Simulation summary

1. ordered Mg0.5Cd0.5S (R3m, No. 160): PET-OMat-S (machine-learned potential) V/N 25 Å³/atom
2. copper aluminum chromium sulfide CuAlCr2S6 (R3, No. 146): DFT-PBEsol V/N 16 Å³/atom
3. barium calcium titanium oxide BaCaTi2O6 (P4mm, No. 99), +3% (001) biaxial strain: rigid-ion Morse (force field) (remark: doubtful) V/N 12 Å³/atom
4. magnesium cadmium zinc oxide MgCd2Zn3O6 (Cm, No. 8), uniaxial [001] strain of +1.5%: DFT-PBEsol V/N 13 Å³/atom
5. AuAgZn6 (R-3m): DFT-PBE V/N 16 Å³/atom
6. indium gallium aluminum oxide InGaAl2O6 (Cm, No. 8), uniaxial [100] strain of -1%: DFT-PBE V/N 12 Å³/atom
7. CN3Nb4 (Imm2, No. 44), uniaxial [010] strain of +1.2%: MACE-MPA-0 (machine-learned potential) V/N 11 Å³/atom
8. potassium lanthanum tin oxide KLaSn2O6 (P4/mmm, No. 123), pressurized to 10 GPa: WC V/N 13 Å³/atom
9. holmium nickel arsenide HoNiAs2 (P4/nmm, No. 129): DFT-PBE V/N 18 Å³/atom
10. ordered Ge0.9Si0.1 (R3m, No. 160), -3.6% (0001) biaxial strain: PET-OMAD-S (machine-learned potential) V/N 21 Å³/atom
11. CoGePdSi (P4mm, No. 99): DFT-PBEsol V/N 13 Å³/atom
12. ordered ZnSe0.25Te0.75 (Pm, No. 6): Stillinger-Weber (force field) V/N 27 Å³/atom
13. Ge2Sn4S3Se3 (P2/m): DFT-PBEsol V/N 23 Å³/atom
14. Ta3NbO10 (Pm), +2% biaxial strain in the (001) plane: DFT-PBEsol V/N 14 Å³/atom
15. rhenium tungsten sulfide ReWS4 (Pm, No. 6), uniaxial [100] strain of -1.5%: PBE+D3(BJ) V/N 17 Å³/atom
16. BaSr2Ti3O9 (P-3m1), -0.5% biaxial strain in the (0001) plane: DFT-PBEsol V/N 12 Å³/atom
17. intermetallic Hf2Ag (I4/mmm, No. 139): AM05 V/N 20 Å³/atom
18. intermetallic CoNi3Al4 (R3, No. 146): BLYP V/N 13 Å³/atom
19. AlAs2Ga2P (P3m1, No. 156): MACE-MPA-0 (machine-learned potential) V/N 23 Å³/atom
20. ordered Si0.5Ge0.5 (P63mc, No. 186): DFT-PBEsol V/N 21 Å³/atom
21. palladium hafnium oxide PdHfO3 (R-3, No. 148): PET-OMat-S (machine-learned potential) V/N 13 Å³/atom
22. Ge3C (P21/m): DFT-PBEsol V/N 17 Å³/atom
23. BrPSc2 (P4/mmm, No. 123): DFT-PBEsol V/N 18 Å³/atom
24. AsCd2Cl (P3m1, No. 156): optB86b-vdW V/N 29 Å³/atom